DFT results

Sc6PtSe2 [P-62m, No. 189], (10-10) facet, 12.9-Å-thick slab by HSE06 (remark: doubtful: it includes the strain energy of another functional's geometry) → surface energy 0.65 J/m²
TiFePt2 [I4/mmm], (100) surface, 5.8 Å film by PET-OMat-S (machine-learned potential) → surface energy 2.19 J/m²
BaIr2PdGa4 [R-3m], (11-20) surface, 10.6 Å film by PBEsol → surface energy 1.19 J/m²
Mg3RhCu2 [P4/mmm], (110) surface, 11.1 Å film by PBEsol → surface energy 1.35 J/m²
Ti7Sn4 [R-3m, No. 166], (10-11) facet, 4.8-Å-thick slab by r2SCAN → surface energy 1.57 J/m²
Ir2InGa [P4/mmm], (110) surface, 8.4 Å film by r2SCAN+SOC → surface energy 1.62 J/m²
Rb2TiCl4Br2 [I4/mmm], (100) surface, 3.6 Å film by HSE06 → surface energy 0.09 J/m²
Ag5Sn [Cmmm], (100) surface, 4.2 Å film by r2SCAN → surface energy 0.88 J/m²
Mg2Pd5Al [Pbam, No. 55], (100) facet, 5.4-Å-thick slab by r2SCAN → surface energy 1.62 J/m²
Mg4Co [C2/c, No. 15], (001) facet, 11.7-Å-thick slab by r2SCAN (remark: doubtful: it includes the strain energy of another functional's geometry) → surface energy 0.96 J/m²
VWTaC3 [P3m1, No. 156], (11-20) facet, 9.2-Å-thick slab by PET-OMAD-S (machine-learned potential) → surface energy 2.92 J/m²
K2Na2HgAs2 [R-3m], (11-20) surface, 13.3 Å film by WC (remark: doubtful: it includes the strain energy of another functional's geometry) → surface energy 0.27 J/m²
Y3RhPd2Sn3 [P-62m, No. 189], (10-10) facet, 13.0-Å-thick slab by PET-OMat-S (machine-learned potential) → surface energy 1.13 J/m²
tetragonal perovskite cesium strontium chloride, (100) facet, 7.8-Å-thick slab by HSE12s (remark: doubtful: it includes the strain energy of another functional's geometry) → surface energy 0.22 J/m²
CoNi5 [P4/mmm], (110) surface, 3.5 Å film by EAM (force field) → surface energy 2.44 J/m²
Ag2CdSiTe4 [I-42m, No. 121], (100) facet, 12.5-Å-thick slab by r2SCAN → surface energy 0.45 J/m²
Pd5Ni [P4/mmm, No. 123], (110) facet, 5.8-Å-thick slab by PET-OMat-S (machine-learned potential) → surface energy 1.57 J/m²
matlockite-type BaFI [P4/nmm, No. 129], (100) facet, 9.2-Å-thick slab by PBEsol → surface energy 0.36 J/m²
Pt3B2 [R-3c, No. 167], (10-10) facet, 3.4-Å-thick slab by r2SCAN → surface energy 1.38 J/m²
ZrAu2Ga [Fm-3m], (110) surface, 4.6 Å film by GAM → surface energy 0.95 J/m²
Fr2NiCl6 [Fm-3m], (110) surface, 14.5 Å film by r2SCAN+rVV10 → surface energy 0.22 J/m²
PtGaSi [P4/nmm], (101) surface, 10.1 Å film by rev-vdW-DF2 (remark: doubtful: it includes the strain energy of another functional's geometry) → surface energy 1.07 J/m²
In3GaP2Sb2 [R3m], (11-20) surface, 8.6 Å film by r2SCAN+D3(BJ)-ATM → surface energy 0.61 J/m²
YScCu2O4 [P-3m1, No. 164], (11-20) facet, 5.0-Å-thick slab by r2SCAN+rVV10 → surface energy 1.31 J/m²
AlB2-type yttrium diboride [P6/mmm, No. 191], (10-11) facet, 11.4-Å-thick slab by r2SCAN → surface energy 1.82 J/m²
B1 scandium monoselenide, (110) facet, 21.0-Å-thick slab by HISS (remark: doubtful: it includes the strain energy of another functional's geometry) → surface energy 0.82 J/m²
SrGeN2 [P21/c, No. 14], (001) facet, 10.5-Å-thick slab by HSE06 → surface energy 1.24 J/m²
Nb3PdS6 [R-3, No. 148], (11-20) facet, 5.8-Å-thick slab by r2SCAN → surface energy 0.50 J/m²
RbCuFCl2 [I4/mcm, No. 140], (100) facet, 10.9-Å-thick slab by HSE06 (remark: doubtful: it includes the strain energy of another functional's geometry) → surface energy 0.16 J/m²
YPdAs [Pnma, No. 62], (100) facet, 13.9-Å-thick slab by HSE06 (remark: doubtful: it includes the strain energy of another functional's geometry) → surface energy 1.45 J/m²
Rb2Cd2OSe2 [C2/m], (010) surface, 4.3 Å film by r2SCAN → surface energy 0.40 J/m²
CaRhPtGa2 [P4/nmm, No. 129], (100) facet, 6.4-Å-thick slab by r2SCAN+rVV10 (remark: doubtful: it includes the strain energy of another functional's geometry) → surface energy 1.49 J/m²